{"compound": "Ta2Ru", "space_group": "I4/mmm", "method": "revTPSS", "electronic DOS in a window of about ±0.2 eV centered on the Fermi energy [states/eV per atom]": 0.893, "average vF [10⁵ m/s]": 3.819}
{"compound": "TiNbRu3Ga", "space_group": "Amm2", "system": "uniaxial [001] strain of -1.5%", "method": "rev-vdW-DF2", "electronic DOS in a window of about ±0.2 eV centered on the Fermi energy [states/eV per atom]": 0.213}
{"compound": "MgNiO2", "space_group": "I41/amd", "method": "AM05+SOC", "remark": "not the ground state", "electronic DOS in a window of about ±0.2 eV centered on the Fermi energy [states/eV per atom]": 0.424, "maximum site-projected spin moment [Bohr magnetons]": 1.162, "highest atom-resolved orbital moment mL in absolute value [Bohr magnetons]": 0.109}
{"compound": "NbMoSe3Te", "space_group": "P3m1", "system": "-3% biaxial strain in (0001), no Poisson relaxation", "method": "HISS+SOC", "electronic DOS in a window of about ±0.2 eV centered on the Fermi energy [states/eV per atom]": 0.357}
{"compound": "C11b Ti2Pd", "method": "hybrid DFT (HSE06)", "electronic DOS in a window of about ±0.2 eV centered on the Fermi energy [states/eV per atom]": 0.470, "average vF [10⁵ m/s]": 5.677}
{"compound": "Ba3MgO", "space_group": "Pm-3m", "method": "SOGGA", "electronic DOS in a window of about ±0.2 eV centered on the Fermi energy [states/eV per atom]": 1.011, "G_Hill [GPa]": 13.25, "VRH-averaged elastic modulus E [GPa]": 34.62, "C11 [GPa]": 39.20, "C12 [GPa]": 25.13, "C44 [GPa]": 20.21}
{"compound": "Hf2TiMnAl3", "space_group": "P6mm", "system": "uniaxial [11-20] strain of +2%", "method": "optB86b-vdW", "electronic DOS in a window of about ±0.2 eV centered on the Fermi energy [states/eV per atom]": 0.782, "spin polarization ratio near the Fermi energy [%]": 32.68, "maximum site-projected spin moment [Bohr magnetons]": 1.667, "strain energy Es [meV/atom]": 3.492, "σ (uniaxial, tension positive) [GPa]": 3.199}
{"compound": "TiWS3Se", "space_group": "P3m1", "method": "HSE06+D3(BJ)", "electronic DOS in a window of about ±0.2 eV centered on the Fermi energy [states/eV per atom]": 0.189, "G_Hill [GPa]": 41.40, "VRH-averaged elastic modulus E [GPa]": 102.7, "C11 [GPa]": 215.9, "C12 [GPa]": 59.75, "C13 [GPa]": 12.75}
{"compound": "MoRuNi2", "space_group": "I-4m2", "method": "AM05", "electronic DOS in a window of about ±0.2 eV centered on the Fermi energy [states/eV per atom]": 1.002, "average vF [10⁵ m/s]": 2.671}
{"compound": "HfZrS2Te2", "space_group": "P-3m1", "method": "rVV10", "electronic DOS in a window of about ±0.2 eV centered on the Fermi energy [states/eV per atom]": 0.345}
{"compound": "CaAuHg3", "space_group": "I4mm", "method": "SOGGA11", "electronic DOS in a window of about ±0.2 eV centered on the Fermi energy [states/eV per atom]": 0.466}
{"compound": "SnMo2CGe2", "space_group": "I-4m2", "method": "DFT (PBEsol)", "electronic DOS in a window of about ±0.2 eV centered on the Fermi energy [states/eV per atom]": 0.551}
{"compound": "ScIr2Ga2", "space_group": "I4/mmm", "system": "using the LaIr2Ga2 cell parameters", "method": "hybrid DFT (HSE06)", "electronic DOS in a window of about ±0.2 eV centered on the Fermi energy [states/eV per atom]": 0.369}
{"compound": "GeSnS3Te", "space_group": "P3m1", "method": "rev-vdW-DF2", "electronic DOS in a window of about ±0.2 eV centered on the Fermi energy [states/eV per atom]": 0.383}
{"compound": "Pd5AlGe", "space_group": "P4/mmm", "method": "DFT (r2SCAN)", "electronic DOS in a window of about ±0.2 eV centered on the Fermi energy [states/eV per atom]": 0.277}
{"compound": "HfGe", "space_group": "P63/mmc", "system": "relaxed from the NiAs structure type", "method": "hybrid DFT (HSE06)", "electronic DOS in a window of about ±0.2 eV centered on the Fermi energy [states/eV per atom]": 0.285, "average vF [10⁵ m/s]": 5.933}
{"compound": "Sn3Ge", "space_group": "Fm-3m", "method": "vdW-DF-cx", "remark": "doubtful: the k-mesh, or the interpolation on it, may be too coarse", "electronic DOS in a window of about ±0.2 eV centered on the Fermi energy [states/eV per atom]": 0.542, "average vF [10⁵ m/s]": 11.97}
{"compound": "Au2SiSb", "space_group": "R3m", "system": "using the Au2GaSb cell parameters", "method": "HISS+SOC", "electronic DOS in a window of about ±0.2 eV centered on the Fermi energy [states/eV per atom]": 0.398, "average vF [10⁵ m/s]": 10.05}
{"compound": "Ir2PdGa3", "space_group": "P4/mmm", "system": "[100], [001] shear strain component = +3%", "method": "DFT (r2SCAN)", "electronic DOS in a window of about ±0.2 eV centered on the Fermi energy [states/eV per atom]": 0.220, "strain energy Es [meV/atom]": 1.850, "τ_shear [GPa]": 1.506}
{"compound": "Hf2ZnN", "space_group": "P63/mmc", "system": "P = 6 GPa", "method": "DFT (PBEsol)", "electronic DOS in a window of about ±0.2 eV centered on the Fermi energy [states/eV per atom]": 0.412}
{"compound": "Y2Cu2GeSn", "space_group": "P-6m2", "method": "vdW-DF3-opt2", "electronic DOS in a window of about ±0.2 eV centered on the Fermi energy [states/eV per atom]": 0.341}
{"compound": "IrRhZnGa", "space_group": "F-43m", "method": "optB86b-vdW", "electronic DOS in a window of about ±0.2 eV centered on the Fermi energy [states/eV per atom]": 0.256, "average vF [10⁵ m/s]": 8.811}
{"compound": "LaWO4", "space_group": "Cmmm", "method": "AM05+U+SOC", "remark": "doubtful: a missing or small moment may come from starting with too little spin, or none", "electronic DOS in a window of about ±0.2 eV centered on the Fermi energy [states/eV per atom]": 0.402}
{"compound": "LiSc2In", "space_group": "Cmcm", "method": "r2SCAN+rVV10+SOC", "electronic DOS in a window of about ±0.2 eV centered on the Fermi energy [states/eV per atom]": 0.859}
{"compound": "L12 PdCu3", "space_group": "Pm-3m", "method": "DFT (r2SCAN)", "electronic DOS in a window of about ±0.2 eV centered on the Fermi energy [states/eV per atom]": 0.340, "ħω_p (directional average) [eV]": 7.216, "orientationally averaged ρλ figure of merit [10⁻¹⁶ Ω m²]": 8.007, "energy relative to the I4/mmm phase [meV/atom]": -7.90}
{"compound": "PtRh2Zn", "space_group": "Cmmm", "method": "DFT (r2SCAN)", "electronic DOS in a window of about ±0.2 eV centered on the Fermi energy [states/eV per atom]": 0.858, "average vF [10⁵ m/s]": 4.638}
{"compound": "Ba3Sr", "space_group": "Pm-3m", "method": "DFT-LDA", "electronic DOS in a window of about ±0.2 eV centered on the Fermi energy [states/eV per atom]": 1.683, "average vF [10⁵ m/s]": 2.605}
{"compound": "kotulskite (palladium monotelluride)", "space_group": "P63/mmc", "system": "+1% biaxial strain in (0001), no Poisson relaxation", "method": "DFT (PBEsol)", "electronic DOS in a window of about ±0.2 eV centered on the Fermi energy [states/eV per atom]": 0.519, "average vF [10⁵ m/s]": 5.845, "strain energy Es [meV/atom]": 3.362, "⟨σ∥⟩ (tension positive) [GPa]": 2.518}
{"compound": "CaRhZn", "space_group": "Imma", "method": "N12", "electronic DOS in a window of about ±0.2 eV centered on the Fermi energy [states/eV per atom]": 0.508}
{"compound": "Hf2Nb3Pt", "space_group": "R-3m", "method": "DFT (r2SCAN)", "electronic DOS in a window of about ±0.2 eV centered on the Fermi energy [states/eV per atom]": 0.692}
{"compound": "Ca2N2F", "space_group": "C2/c", "system": "(001) biaxial strain, ε = -2%", "method": "optB86b-vdW", "electronic DOS in a window of about ±0.2 eV centered on the Fermi energy [states/eV per atom]": 0.293}
{"compound": "SrSbAs", "space_group": "P3m1", "system": "using the BaSbAs cell parameters", "method": "AM05", "electronic DOS in a window of about ±0.2 eV centered on the Fermi energy [states/eV per atom]": 0.255}